First-principles data

BaCaCdSe3 (Cmcm) (on the lattice of BaCaCdS3) was studied in r2SCAN meta-GGA, where its lowest optical phonon at the zone centre (negative if imaginary) equals 39.47 cm⁻¹, its mean electronic relative permittivity equals 5.885 and its long-wavelength refractive index (mean over directions) equals 2.426.
Within r2SCAN meta-GGA, trigonal AsGa$_{6}$P$_{2}$Sb$_{3}$ (P3m1) (+3.6% axial strain in the [0001] direction) (remark: without LO-TO splitting) is found to have a highest zone-center phonon of 336 cm-1.
α-VIr (Cmmm) (-0.5% uniaxial strain along [100]) was studied in HSEsol, where its lowest optical phonon at the zone centre (negative if imaginary) equals 133.6 cm⁻¹.
Within r2SCAN meta-GGA, tetragonal Ce$_{4}$Ge$_{3}$Mn$_{4}$Si (I4mm) (at p = 15 GPa) is found to have a lattice constant a of 5.746 Å, a lattice constant c of 12.22 Å, a density of 8.450 g/cm³, a mean distance to the nearest neighbour of 2.479 Å, a shortest distance from Si to its first shell of neighbours of 2.310 Å and a longest distance from Si to its first shell of neighbours of 2.310 Å.
Within HSE06 hybrid DFT, tetragonal N$_{3}$TaW$_{2}$ (P4/mmm) is found to have a bulk modulus of 363 GPa.
Within DFT (PBEsol), rhombohedral AlInTe$_{3}$ (R3c) is found to have a shear modulus (Hill average) of 17.60 GPa, a Young's modulus (Hill average) of 47.49 GPa, an elastic constant C11 of 83.07 GPa, an elastic constant C12 of 46.25 GPa, an elastic constant C13 of 33.56 GPa and an elastic constant C33 of 80.42 GPa.
TaV3Ge2C2 (P3m1) was studied in DFT (PBEsol), where its volume equals 12 Å³/atom.
VTaC (P21/m) was studied in DFT (PBEsol), where its formation energy equals -0.5 eV/atom.